Computed values

We ran GGA-PBE on ScGa2AlO6 in Cm and found that its mass density is 4.570 g/cc, its average nearest-neighbour interatomic distance is 1.892 Å, its lattice constant a is 12.52 Å, its length of lattice vector b is 3.099 Å, its unit cell dimension c is 5.920 Å and its lattice angle β of the conventional cell is 103.4 deg.
In the lab, CdF2 (Fm-3m) shows a density of 6.382 g/cm³ (293 K) and a = 5.4 Å (fluorite, 298 K). When fluorite CdF2 in Fm-3m is calculated with LDA, the mass density is 6.724 g/cc, the average nearest-neighbour interatomic distance is 2.293 Å, the lattice constant a is 5.296 Å and the avg. NN distance at the Cd site (8 neighbors) is 2.293 Å.
When Ba3PbSn4O12 in Pmm2 is calculated with GGA-PBEsol, the mass density is 7.628 g/cc, the average nearest-neighbour interatomic distance is 2.193 Å, the lattice constant a is 5.824 Å, the length of lattice vector b is 8.219 Å, the unit cell dimension c is 5.848 Å and the avg. NN distance at the Pb site (12 neighbors) is 2.907 Å.
When CuCo2Ni in P-6m2 is calculated with GGA-PBEsol, the mass density is 9.372 g/cc, the average nearest-neighbour interatomic distance is 2.438 Å, the lattice constant a is 2.459 Å, the unit cell dimension c is 8.127 Å and the avg. NN distance at the Cu site (12 neighbors) is 2.492 Å.
When Al2BN3 in P3m1 is calculated with GGA-PBEsol, the mass density is 3.288 g/cc, the average nearest-neighbour interatomic distance is 1.719 Å, the lattice constant a is 2.947 Å, the unit cell dimension c is 14.34 Å and the avg. NN distance at the B site (4 neighbors) is 1.713 Å.
We ran GGA-PBE on TaSi3C4 in P3m1 and found that its mass density is 5.658 g/cc, its average nearest-neighbour interatomic distance is 1.931 Å, its lattice constant a is 3.154 Å, its unit cell dimension c is 10.67 Å and its avg. NN distance at the Ta site (4 neighbors) is 2.079 Å.
We ran LDA on InGa2AlSb4 in Cm and found that its mass density is 5.417 g/cc, its average nearest-neighbour interatomic distance is 2.649 Å, its lattice constant a is 16.21 Å, its length of lattice vector b is 4.352 Å, its unit cell dimension c is 7.543 Å and its lattice angle β of the conventional cell is 117.7 deg.
We ran GGA-PBEsol on Ni4SiPd3 in Pm and found that its mass density is 9.962 g/cc, its average nearest-neighbour interatomic distance is 2.406 Å, its lattice constant a is 4.653 Å, its length of lattice vector b is 4.110 Å, its unit cell dimension c is 5.106 Å and its lattice angle β of the conventional cell is 96.41 deg.